Simulation summary

* zinc-blende BeS: GGA-PBE static k value 7.3
* tetragonal BaTiO3 (P4mm): GW (G0W0 from PBE) computed lowest direct bandgap 3.644 eV [lab value: smallest direct gap 3.05 eV (298 K, optical absorption)]
* tetragonal LiNi2AlO4 (P4/nmm): r²SCAN magnetic moment 0.00 μ_B/atom
* tetragonal Mn3Fe3Sn2N2 (P-4m2), +0.8% (100) biaxial strain: GGA-PBEsol magnetic moment 1.15 μ_B/atom